compound	symmetry	case	functional	result
SrNi2Ge2	I4/mmm	(101) surface, 11.5 Å film	PET-OMat-S (machine-learned potential)	surface energy 0.92 J/m2
Rh2 Sn2 Sr1	P4/nmm	neutral rhodium on the tin site (RhSn) (4-fold site), 30-atom supercell	AM05	density of states within about 0.4 eV of the Fermi level 0.615 states/eV per atom
La1 Si1 Zn3	I4mm	neutral zinc on the silicon site (ZnSi), 25-site supercell, all Δμ = 0 relative to the elemental phases	r²SCAN	formation energy 0.62 eV
Ta2Pt	I4/mcm	Nb substituting for Ta, 1 in 16	PBEsol	substitution energy 0.03 eV
ordered In$_{0.75}$Al$_{0.25}$Sb	Cm	substitutional silicon impurity at the antimony site (SiSb) (site 7 of 8), substitution level 1/16	PBEsol	substitution energy 0.93 eV
Cr1 In2 O8 Sb1	Cmmm	substitutional sulfur impurity at the oxygen site (SO) (next to 1 Cr), substitution level 1/16	HSE06	net spin moment of the cell 2 μB; largest spin moment on one atom 1.672 μB
C3 Ge3 Si2	Fmm2	neutral carbon on the germanium site (CGe) (next to 2 Ge and 2 Si), 40-site supercell, all Δμ = 0 relative to the elemental phases	r²SCAN	formation energy -1.21 eV
P6 Sc5 Y1	C2/m	-	r²SCAN	formation energy -1.71 eV/atom